Computed values

glassy InGaZnO4, In atom (bonded to 5 O at 2.03 to 2.31 Å), defect-free, melt-quenched sample 2 by r²SCAN (remark: such values missed their lab check, which had only other elements; a learned potential made the glass) → ¹¹⁵In quadrupole coupling C_Q (eQV_zz/h) -306 MHz, quadrupole asymmetry parameter η 0.32